First-principles data

* β-WSi2, neutral vacancy on the W sublattice, supercell size: 27 atoms, chemical potential limit: W-rich: MACE-MPA-0+D3(BJ) (machine-learned potential) formation energy 2.84 eV
* Ti2CuAl (P4/mmm), neutral antisite Ti on the Al sublattice, 32-atom host supercell, chemical potentials taken from the elemental phases: PBEsol formation energy 1.22 eV
* Mg2TiGeO6 (R3), neutral vacancy on the Ge sublattice, 40-atom host supercell, chemical potentials taken from the elemental phases: MACE-MPA-0 (machine-learned potential) formation energy 10.01 eV
* kyanite (Al2SiO5) (P-1), neutral O vacancy (site 3 of 10), 32-atom cell, from the pure elements: vdW-DF (remark: doubtful: it includes the strain energy of another functional's geometry) formation energy 5.86 eV
* alumotantite (AlTaO4), neutral vacancy on the Al sublattice, 48-atom host supercell, chemical potentials taken from the elemental phases: r2SCAN formation energy 13.20 eV
* LiPS3 (C2/m), neutral antisite S on the Li sublattice, 30-atom host supercell, chemical potentials taken from the elemental phases: PBEsol (remark: doubtful: it includes the strain energy of another functional's geometry) formation energy 3.92 eV
* YSc4N5 (C2/m), neutral vacancy on the Sc sublattice (site 2 of 2), 30-atom host supercell, chemical potentials taken from the elemental phases: LDA (remark: doubtful: it includes the strain energy of another functional's geometry) formation energy 9.89 eV
* rock salt InP, neutral antisite In on the P sublattice, supercell size: 32 atoms, chemical potential limit: In-rich: PBEsol (remark: doubtful) formation energy 0.24 eV
* potarite (PdHg), neutral vacancy on the Hg sublattice, supercell size: 32 atoms, chemical potential limit: Pd-rich: PBE formation energy 0.50 eV
* Sc5AlN6 (P2/m), neutral vacancy on the Sc sublattice (site 2 of 3), 24-atom host supercell, chemical potentials taken from the elemental phases: PBE (remark: doubtful: it includes the strain energy of another functional's geometry) formation energy 9.52 eV
* baddeleyite-type TaNO, neutral O self-interstitial, 24-atom host supercell, chemical potentials taken from the elemental phases: SevenNet-l3i5 (machine-learned potential) formation energy 1.48 eV
* AuCd (R-3m), neutral Cd vacancy, 32-atom cell, Au-rich: PBEsol formation energy 0.37 eV
* Ag2AlGaTe4 (I-4), neutral Al vacancy, 32-atom cell, from the pure elements: LDA (remark: doubtful: it includes the strain energy of another functional's geometry) formation energy 2.92 eV
* 6H-ZnS, neutral Zn self-interstitial, supercell size: 36 atoms, chemical potential limit: S-rich: PBE+D4 (remark: doubtful: it includes the strain energy of another functional's geometry) formation energy 5.41 eV
* Zr2InC MAX phase (P63/mmc), neutral B interstitial, 32-atom cell, from the pure elements: PET-OMAD-S (machine-learned potential) formation energy 1.42 eV
* 6R-CaGe2 (R-3m), neutral Ca interstitial, 24-atom cell, Ca-rich: vdW-DF-cx (remark: doubtful: it includes the strain energy of another functional's geometry) formation energy 1.91 eV
* MoSTe, neutral vacancy on the Te sublattice in a sheet, 36-atom host supercell, chemical potentials taken from the elemental phases: PBE (remark: doubtful) formation energy 1.61 eV
* AgCu5Sn2 (Pmm2), neutral Cu vacancy (site 3 of 3), 32-atom cell, from the pure elements: PET-OMat-S (machine-learned potential) formation energy 0.10 eV
* HfZr3O8 (I-42m), neutral vacancy on the O sublattice (next to 1 Hf and 1 Zr), 24-atom host supercell, chemical potentials taken from the elemental phases: SevenNet-0+D3(BJ) (machine-learned potential) formation energy 6.26 eV
* Mo4Se5S3 (Cm), neutral vacancy on the Se sublattice (site 5 of 5), 24-atom host supercell, chemical potentials taken from the elemental phases: r2SCAN (remark: doubtful: it includes the strain energy of another functional's geometry) formation energy 2.88 eV
* Ti5C2N3 (R-3m), neutral vacancy on the Ti sublattice (site 2 of 3), 40-atom host supercell, chemical potentials taken from the elemental phases: revTPSS (remark: doubtful: it includes the strain energy of another functional's geometry) formation energy 4.21 eV
* 6H-GeC (P6_3mc), neutral Ge self-interstitial, supercell size: 36 atoms, chemical potential limit: C-rich: PBE (remark: doubtful) formation energy 7.37 eV
* WMo3STe7 (Pm), neutral Mo vacancy (site 2 of 3), 48-atom cell, from the pure elements: PBE+D3(BJ) formation energy 2.31 eV
* B2NP (R3m), neutral antisite P on the B sublattice (next to 3 N and 1 P), 28-atom host supercell, chemical potentials taken from the elemental phases: r2SCAN (remark: doubtful: it includes the strain energy of another functional's geometry) formation energy 2.58 eV